{"formula": "La4Pb2C", "sg": "I4/mmm", "xc": "r2SCAN", "elongation of the equilibrium shape": 1, "flatness of the equilibrium shape": 1.722, "share of the equilibrium shape on its main form of face [%]": 45, "mean surface energy of the equilibrium shape [J/m²]": 0.62, "formation energy of a 5 nm particle [eV per atom]": -0.470, "sphericity of the equilibrium shape": 0.86}
{"formula": "AsBiMg2O6 (1 3 0) surface", "sg": "Cmcm", "xc": "the study of adsorption in HSE06 (starting from r2SCAN's structures)", "adsorption energy of OH by HSE06 [eV]": 2.31}
{"formula": "N64PoTa63", "sg": "Fm-3m", "case": "NM calculation", "xc": "r2SCAN", "density [g/cm³]": 15.03, "cohesive energy [eV/atom]": 7.26, "states at Fermi level [per eV per atom]": 0.277}
{"formula": "B2 RuSi (1 1 0) surface", "xc": "PET-MAD", "adsorption energy of whole H2 by a learned potential, which relaxed the structures [eV]": -0.47}
{"formula": "C20F28MgN2", "sg": "P-1", "case": "gallium dopant on a carbon site", "xc": "r2SCAN+rVV10, against HSE06's band edges", "defect's donor level, below the conduction-band bottom [eV]": 4.68, "defect's acceptor level, above the valence-band top [eV]": 3.30, "defect's deepest level, from the nearer band edge [eV]": 1.76, "peak of the defect's emission [eV]": 2.87, "defect's classical barrier to capture [eV]": 4.87}
{"formula": "Be3Ta (10-11) surface", "sg": "R-3m", "xc": "LDA", "work function [eV]": 5.0}
{"formula": "B2FeIr5Mg2 (1 1 0) surface", "sg": "P4/mbm", "xc": "r2SCAN", "adsorption energy of whole H2O in r2SCAN [eV]": -0.97}
{"formula": "Ti3Ga4", "sg": "P2/m", "xc": "r2SCAN", "remark": "the magnetic order is undecided", "largest atomic moment [μB]": 0.26, "magnetisation [T]": 0.00, "size of the spin polarisation at Fermi level [%]": 0.00, "lead of parallel spins over the best other order [meV per magnetic atom]": 0.0}